Calculated properties

Task: estimate the ωB97M-V/SMD//B3LYP-D4 result for the Ge–H bond-breaking reaction of GeH(SiH3)(OH)–H, a cluster model for SiGe, with OH⁻(aq) (3 additional explicit water molecules, 1 M etchant, associative mechanism) (remark: this method missed its lab check; the change with temperature is unreliable; rough, as its top isn't a saddle; ωB97M-V's barriers for Ge and SiGe are far above those from measured etch rates).
Answer: Gibbs energy barrier at 80 °C (largest rise from the reactants or any minimum reached first) 110.2 kJ/mol and log10 of the Eyring rate per bond in s⁻¹ (80 °C, 1 mol/L of etchant) -3.4

Q: What does ωB97M-V/SMD//B3LYP-D4 give for the aqueous cleavage of the Ge-H bond of GeH(GeH3)2-H (a cluster model of germanium) by HF2⁻ with NH4⁺ (3 extra explicit H2O, [preassociated etchant] = 1 M, direct route, no adduct) (remark: this method missed its lab check; the change with temperature is unreliable; ωB97M-V's barriers for Ge and SiGe are far above those from measured etch rates)?
A: The Gibbs energy barrier at 80 °C (largest rise from the reactants or any minimum reached first) is 140.7 kJ/mol and the log10 of the Eyring rate per bond in s⁻¹ (80 °C, 1 mol/L of preassociated etchant) is -7.9.

Q: What does ωB97M-V/SMD//B3LYP-D4 give for the aqueous cleavage of the Si-H bond of Si(OSiH3)(SiH3)(OH)-H (a cluster model of silicon with oxygen) by HF (3 additional explicit water molecules, 1 M etchant, associative mechanism) (remark: this method missed its lab check; the change with temperature is unreliable)?
A: The Gibbs energy barrier at 80 °C (largest rise from the reactants or any minimum reached first) is 79.1 kJ/mol and the log10 of the Eyring rate per bond in s⁻¹ (80 °C, 1 mol/L of etchant) is 1.2.

Task: estimate the ωB97M-V/SMD//B3LYP-D4 result for aqueous Ge–Ge hydrolysis of the germanium model cluster GeH2F–GeH3 (in neat water with 3 additional explicit waters, associative route) (remark: this method missed its lab check; the change with temperature is unreliable; ωB97M-V's barriers for Ge and SiGe are far above those from measured etch rates).
Answer: Gibbs energy barrier at 80 °C (largest rise from the reactants or any minimum reached first) 158.7 kJ/mol, log10 of the Eyring rate per bond in s⁻¹ (80 °C, in pure water) -10.6, Gibbs energy barrier at 160 °C (largest rise from the reactants or any minimum reached first) 171.8 kJ/mol and log10 of the Eyring rate per bond in s⁻¹ (160 °C, in pure water) -7.8

Task: estimate the ωB97M-V/SMD//B3LYP-D4 result for Ga-N cleavage by HF2⁻(aq) in a model of GaN in alkali (cluster: [Ga(OH)3-NH2]⁻) (1 M etchant, 3 more waters treated explicitly, bond from the metal to the incoming group forms first) (remark: this method missed its lab check; the change with temperature is unreliable; continuum solvation is poor at so high a charge; the metal has fewer neighbors than in many solids, so may react far more easily than its film; the metal may hold too few waters; ωB97M-V's barriers on metals are below measured ones).
Answer: Gibbs energy barrier at 80 °C (largest rise from the reactants or any minimum reached first) 15.6 kJ/mol and log10 of the Eyring rate per bond in s⁻¹ (80 °C, 1 mol/L of etchant) 10.6

Task: estimate the ωB97M-V/SMD//B3LYP-D4 result for the Si–O cleavage reaction Si(CH3)(OH)2–OSiH3 + OH⁻ + N(CH3)4⁺ in water (cluster model of low-κ OSG) (3 additional explicit water molecules, 1 M preassociated etchant, associative pathway) (remark: this method missed its lab check; the change with temperature is unreliable).
Answer: Gibbs energy barrier at 80 °C (largest rise from the reactants or any minimum reached first) 63.1 kJ/mol and log10 of the Eyring rate per bond in s⁻¹ (80 °C, 1 mol/L of preassociated etchant) 3.5

Task: estimate the ωB97M-V/SMD//B3LYP-D4 result for the aqueous cleavage of the Si-N bond of Si(NH2)F2-N(SiH3)2 (a cluster model of silicon nitride) by OH⁻ (3 further explicit waters, etchant at 1 mol/L, associative path) (remark: this method missed its lab check; the change with temperature is unreliable; ωB97M-V's Si-N barriers are far below those from measured etch rates).
Answer: Gibbs energy barrier at 80 °C (largest rise from the reactants or any minimum reached first) 62.6 kJ/mol and log10 of the Eyring rate per bond in s⁻¹ (80 °C, 1 mol/L of etchant) 3.6

Task: estimate the ωB97M-V/SMD//B3LYP-D4 result for the aqueous oxidation of the Si-Si bond of SiH2(OH)-Si(GeH3)3 (a cluster model of SiGe) by H2O2 (3 further explicit waters, etchant at 1 mol/L, multistep oxidation) (remark: this method missed its lab check; the change with temperature is unreliable).
Answer: Gibbs energy barrier at 80 °C (largest rise from the reactants or any minimum reached first) 108.9 kJ/mol and log10 of the Eyring rate per bond in s⁻¹ (80 °C, 1 mol/L of etchant) -3.2

Q: What does ωB97M-V/SMD//B3LYP-D4 give for the aqueous cleavage of the Nb-N bond of NbO(OH)2-NHNbO(OH)2 (a cluster model of the oxidised surface of a nitride of Nb) by F⁻ (3 further explicit waters, etchant at 1 mol/L, a path on which the metal first binds the new group) (remark: this method missed its lab check; the change with temperature is unreliable; the vibrations don't confirm a saddle; the metal has fewer neighbors than in many solids, so may react far more easily than its film; the metal may hold too few waters; ωB97M-V's barriers on metals are below measured ones; forms with a further bridge, which can be much lower, were left out)?
A: The Gibbs energy barrier at 80 °C (largest rise from the reactants or any minimum reached first) is 54.3 kJ/mol and the log10 of the Eyring rate per bond in s⁻¹ (80 °C, 1 mol/L of etchant) is 4.8.

Q: What does ωB97M-V/SMD//B3LYP-D4 give for the wet-etch step in which HBr in water breaks the Hf-O bond of the HfO2 cluster model Hf(OH)3-OHf(OH)3 (3 extra explicit H2O, [preassociated etchant] = 1 M, via initial coordination of the entering group to the metal) (remark: this method missed its lab check; the change with temperature is unreliable; the metal has fewer neighbors than in many solids, so may react far more easily than its film; the metal may hold too few waters; ωB97M-V's barriers on metals are below measured ones; forms with a further bridge, which can be much lower, were left out)?
A: The Gibbs energy barrier at 80 °C (largest rise from the reactants or any minimum reached first) is 59.4 kJ/mol and the log10 of the Eyring rate per bond in s⁻¹ (80 °C, 1 mol/L of preassociated etchant) is 4.1.

Task: estimate the ωB97M-V/SMD//B3LYP-D4 result for In–N hydrolysis (cluster: In(OH)F(H2O)-NHIn(OH)2(H2O), model for: InN, reagent and solvent: water) (hydrolyzed in pure water, 3 more waters included explicitly) (remark: this method missed its lab check; the change with temperature is unreliable; the metal has fewer neighbors than in many solids, so may react far more easily than its film; the metal may hold too few waters; ωB97M-V's barriers on metals are below measured ones; forms with a further bridge, which can be much lower, were left out).
Answer: Gibbs energy barrier at 80 °C (largest rise from the reactants or any minimum reached first) 68.0 kJ/mol, log10 of the Eyring rate per bond in s⁻¹ (80 °C, in pure water) 2.8, Gibbs energy barrier at 160 °C (largest rise from the reactants or any minimum reached first) 69.0 kJ/mol and log10 of the Eyring rate per bond in s⁻¹ (160 °C, in pure water) 4.6

Q: What does ωB97M-V/SMD//B3LYP-D4 give for aqueous Si-Br scission on post-halogen-etch Si (Si(SiH3)3-Br cluster) with F⁻ as the attacking species (3 additional explicit water molecules, 1 M etchant, associative mechanism) (remark: this method missed its lab check; the change with temperature is unreliable; rough, as its top isn't a saddle)?
A: The Gibbs energy barrier at 80 °C (largest rise from the reactants or any minimum reached first) is 60.4 kJ/mol and the log10 of the Eyring rate per bond in s⁻¹ (80 °C, 1 mol/L of etchant) is 3.9.

Task: estimate the ωB97M-V/SMD//B3LYP-D4 result for the aqueous cleavage of the In-O bond of In(OH)2(H2O)-OSi(OH)3 (a cluster model of a silicate of In) by water (3 further explicit waters, in pure water, hydrolysis) (remark: this method missed its lab check; the change with temperature is unreliable; the metal has fewer neighbors than in many solids, so may react far more easily than its film; the metal may hold too few waters; ωB97M-V's barriers on metals are below measured ones; forms with a further bridge, which can be much lower, were left out).
Answer: Gibbs energy barrier at 80 °C (largest rise from the reactants or any minimum reached first) 29.5 kJ/mol, log10 of the Eyring rate per bond in s⁻¹ (80 °C, in pure water) 8.5, Gibbs energy barrier at 160 °C (largest rise from the reactants or any minimum reached first) 30.6 kJ/mol and log10 of the Eyring rate per bond in s⁻¹ (160 °C, in pure water) 9.3

Q: What does ωB97M-V/SMD//B3LYP-D4 give for the solution-phase oxidation by HO2⁻ of the Si–Si linkage in Si(SiH3)2(OH)–SiH3 (a cluster mimicking silicon, with water as solvent) (extra explicit H2O: 6, etchant: 1 mol/L, reaction type: multistep oxidation) (remark: this method missed its lab check; the change with temperature is unreliable)?
A: The Gibbs energy barrier at 80 °C (largest rise from the reactants or any minimum reached first) is 34.1 kJ/mol and the log10 of the Eyring rate per bond in s⁻¹ (80 °C, 1 mol/L of etchant) is 7.8.

Task: estimate the ωB97M-V/SMD//B3LYP-D4 result for the aqueous-phase HCl attack that cleaves the Sn–O bond of the Sn-silicate model cluster Sn(OH)3-OSi(OH)3 (3 extra explicit H2O, [preassociated etchant] = 1 M, via initial coordination of the entering group to the metal) (remark: this method missed its lab check; the change with temperature is unreliable; the metal has fewer neighbors than in many solids, so may react far more easily than its film; the metal may hold too few waters; ωB97M-V's barriers on metals are below measured ones; forms with a further bridge, which can be much lower, were left out).
Answer: Gibbs energy barrier at 80 °C (largest rise from the reactants or any minimum reached first) 53.5 kJ/mol and log10 of the Eyring rate per bond in s⁻¹ (80 °C, 1 mol/L of preassociated etchant) 5.0

Q: What does ωB97M-V/SMD//B3LYP-D4 give for the aqueous oxidation of the Si-C bond of Si(OH)3-CH3 (a cluster model of a low-k organosilicate) by H2O2 with F⁻ (3 additional explicit water molecules, 1 M preassociated etchant, stepwise oxidation) (remark: this method missed its lab check; the change with temperature is unreliable; probably too high, as this functional overestimates saddles with a long O-O bond)?
A: The Gibbs energy barrier at 80 °C (largest rise from the reactants or any minimum reached first) is 176.7 kJ/mol and the log10 of the Eyring rate per bond in s⁻¹ (80 °C, 1 mol/L of preassociated etchant) is -13.3.